Simulation summary

crystal & space group & theory & remark & volume [Å³ per atom] \\
\hline
orthorhombic MnRe$_5$Cd$_2$Ge$_4$ & Cmmm, No. 65 & PBEsol & not the ground state & 17.4 \\
Mg3Cd3SSe5 & Cm & PBEsol+D3(BJ) & - & 26.1 \\